{"compound": "HoIn", "space_group": "Pm-3m", "system": "(110) surface", "method": "PBEsol", "work function [eV]": 3.7}
{"compound": "Lu3Pt4(41-50) slab", "space_group": "R-3", "method": "r2SCAN", "work function [eV]": 3.7}
{"compound": "Ca7Sn3O2(010) slab", "space_group": "Cmmm", "method": "r2SCAN", "work function [eV]": 3.5}
{"compound": "Ta4AlC3 MAX phase(10-12) slab", "method": "r2SCAN", "work function [eV]": 3.8}